Simulation summary

Calculations on an O atom (neighbours Ga at 1.79 Å (which has 3 O), In at 2.08 Å (5 O), In at 2.21 Å (6 O); 2.58 Å from the defect) at an O vacancy (charge +1; the missing O was bonded to 1 In, 1 Ga and 1 Zn; nearest metals Ga at 1.8 Å, In at 2.1 Å, Zn at 2.7 Å, Zn at 3.0 Å and Ga at 3.4 Å) in amorphous form of InGaZnO₄ with HSE06 on r2SCAN geometries (remark: a learned potential made the glass; this form is never the stable one in HSE06) yield a s-projected atomic spin population (PAW sphere) of 0.007 electrons and a p-projected spin density integrated over the atomic PAW sphere of 0.074 electrons. With r2SCAN, we obtain for a Ga atom (neighbours O at 1.84, 1.88, 1.92 and 1.99 Å; nearest metal Ga at 2.72 Å; 1.82 Å from the defect) at an O vacancy holding one H (charge 0; as H on metal; the missing O was bonded to 3 Ga; nearest metals Ga at 1.8 Å, Ga at 1.8 Å, Ga at 2.5 Å, Ga at 3.1 Å and Ga at 3.4 Å) in amorphous form of Ga₂O₃ (remark: a learned potential made the glass; this form is never the stable one in HSE06) a s-projected atomic spin population (PAW sphere) of 0.019 electrons, a p-projected spin density integrated over the atomic PAW sphere of 0.026 electrons and a d-projected spin population within the atomic PAW sphere of 0.011 electrons.